Calculated properties

According to r²SCAN, trigonal Hf1 N3 Ti1 Zr1 [P3m1, No. 156] ((0001) biaxial strain, ε = -2.4%) has a strain perpendicular to the (0001) plane of 2.008 %.

According to PBEsol, MgGeN2 [R3m] (+0.75% biaxial strain in the (0001) plane) has a strain perpendicular to the (0001) plane of -0.293 %.

According to PBE+D3(BJ), 3R-MoSSe ((0001) biaxial strain, ε = -2%) has a strain perpendicular to the (0001) plane of 1.157 %.

According to PBE+D3(BJ), Bi6Te5Se [P3m1] (-3% biaxial strain in the (0001) plane) has a strain perpendicular to the (0001) plane of 3.538 %.

At the PBEsol level, trigonal C1 Cr2 Mo4 N5 [P3m1, No. 156] ((0001) biaxial strain, ε = -3.6%) shows a strain perpendicular to the (0001) plane of 2.261 %.

According to PBE, rhombohedral Al6 As6 Ga1 Sb1 [R3m, No. 160] ((0001) biaxial strain, ε = -0.5%) has a strain perpendicular to the (0001) plane of 0.242 %.

According to r²SCAN, trigonal ordered InAs0.5P0.5 [P3m1, No. 156] ((0001) biaxial strain, ε = -1%) has a strain perpendicular to the (0001) plane of 0.517 %.

At the PBE level, Zr2Nb6C3N5 [P3m1] (+3% biaxial strain in the (0001) plane) shows a strain perpendicular to the (0001) plane of -2.329 %.

According to PBEsol, lonsdaleite Si ((0001) biaxial strain, ε = +2.4%) has a strain perpendicular to the (0001) plane of -0.787 %.

According to PBE, hexagonal As1 I2 Sr2 Tl1 [P-6m2, No. 187] ((0001) biaxial strain, ε = +0.75%) has a strain perpendicular to the (0001) plane of -0.428 %.

At the PBEsol level, hexagonal Li3 N1 [P6/mmm, No. 191] ((0001) biaxial strain, ε = +1%) shows a strain perpendicular to the (0001) plane of -0.095 %.

At the PBE+D3(BJ) level, rhombohedral Bi2Se3 [R-3m, No. 166] ((0001) biaxial strain, ε = -1%) shows a strain perpendicular to the (0001) plane of 1.056 %.

According to PBEsol, rhombohedral Bi1 Fe1 O3 [R3c, No. 161] ((0001) biaxial strain, ε = -0.5%) (remark: not the ground state) has a strain perpendicular to the (0001) plane of 0.480 %.

At the PBE+D3(BJ) level, trigonal I2 Mg1 O6 [P3, No. 143] ((0001) biaxial strain, ε = +1.6%) shows a strain perpendicular to the (0001) plane of -1.937 %.

At the PBEsol level, rhombohedral ordered Ge0.3Si0.7 [R3m, No. 160] ((0001) biaxial strain, ε = +2%) shows a strain perpendicular to the (0001) plane of -0.810 %.

At the PBE+D3(BJ) level, trigonal Nb1 S2 Se2 W1 [P3m1, No. 156] ((0001) biaxial strain, ε = +3%) shows a strain perpendicular to the (0001) plane of -0.867 %.

According to r²SCAN, Ru4Ge3Si [R3] (-2.25% biaxial strain in the (0001) plane) has a strain perpendicular to the (0001) plane of 1.439 %.

According to rev-vdW-DF2, hexagonal Nb1 Te4 W1 [P-6m2, No. 187] ((0001) biaxial strain, ε = +2%) has a strain perpendicular to the (0001) plane of -1.240 %.

According to PBE+D3(BJ), trigonal Ga3 In1 S2 Se2 [P3m1, No. 156] ((0001) biaxial strain, ε = +2.4%) has a strain perpendicular to the (0001) plane of -1.435 %.

At the PBE level, 4H-SiC ((0001) biaxial strain, ε = -1.2%) shows a strain perpendicular to the (0001) plane of 0.233 %.

At the PBE level, FeCo3S8 [R-3] (-2% biaxial strain in the (0001) plane) shows a strain perpendicular to the (0001) plane of 1.425 %.

According to PBEsol, rhombohedral Al1 C2 Cu1 O6 [R-3, No. 148] ((0001) biaxial strain, ε = +0.75%) has a strain perpendicular to the (0001) plane of -0.697 %.

At the PBE+D3(BJ) level, WMoSe4 [P-6m2] (+2.4% biaxial strain in the (0001) plane) shows a strain perpendicular to the (0001) plane of -0.917 %.

At the PBEsol level, MAX-phase Mo2GaC ((0001) biaxial strain, ε = -0.75%) shows a strain perpendicular to the (0001) plane of 0.852 %.

According to PBE, ZrTa4C5 [R-3m] (-2% biaxial strain in the (0001) plane) has a strain perpendicular to the (0001) plane of 1.414 %.

According to rev-vdW-DF2, trigonal Ga1 Ge2 Sb1 Te5 [P3m1, No. 156] ((0001) biaxial strain, ε = -4.5%) has a strain perpendicular to the (0001) plane of 4.626 %.

At the PBE+D3(BJ) level, trigonal Hf1 S2 Se2 Sn1 [P3m1, No. 156] ((0001) biaxial strain, ε = -1.5%) shows a strain perpendicular to the (0001) plane of 0.826 %.

According to rev-vdW-DF2, trigonal Cr1 Mo1 S2 Se2 [P3m1, No. 156] ((0001) biaxial strain, ε = +2.4%) has a strain perpendicular to the (0001) plane of -2.421 %.

At the LDA level, trigonal ordered Sn0.25Si0.25Ge0.5 [P3m1, No. 156] ((0001) biaxial strain, ε = +3%) shows a strain perpendicular to the (0001) plane of -1.008 %.

At the PBEsol level, rhombohedral Ag5 As1 [R32, No. 155] ((0001) biaxial strain, ε = +0.8%) shows a strain perpendicular to the (0001) plane of -0.839 %.

At the PBE+D3(BJ) level, Bi2TeI [R-3m] (-1.2% biaxial strain in the (0001) plane) shows a strain perpendicular to the (0001) plane of 1.488 %.

According to PBEsol, hexagonal Li1 Mg1 Pt4 [P-6, No. 174] ((0001) biaxial strain, ε = +3.6%) has a strain perpendicular to the (0001) plane of -2.651 %.